| Compound | System | Functional | Remark | ΔEFS vs. DB⁰ + H2O(g) [eV] |
|---|---|---|---|---|
| an As dangling bond (backed by two Ga and one In) near the interface of Al2O3 on In0.5Ga0.5As(110) | 1.0 Å into the In0.5Ga0.5As from interface 1, the upper (110) face of In0.5Ga0.5As against Al2O3, total charge 0, reaction: As• + H2O → As-OH + H | r2SCAN | one path at one site in one model; the released atom ends up bonded, not free; an end point may not be fully relaxed; not checked against measurements | 1.00 |
| a Ga dangling bond (backed by three N) near the interface of HfO2 on GaN(0001) | 0.7 Å into the GaN from interface 1, the Ga face, (0001), of GaN against HfO2, total charge 0, reaction: Ga• + H2O → Ga-OH + H | LC-ωPBE | one path at one site in one model; the end was held apart, and is no minimum; the released atom ends up bonded, not free; not checked against measurements | 0.36 |
| dangling bond of Si3≡Si• type near the Si(001)/SiO2 interface (model 3) | 0.8 Å into the Si from interface 2, total charge 0, reaction: Si• + H2O → Si-OH + H | RPBE | one path at one site in one model; the bonds that change differ from those named; the released atom ends up bonded, not free; an end point may not be fully relaxed; the path dips below its end; the products have a lower arrangement; not checked against measurements | 0.62 |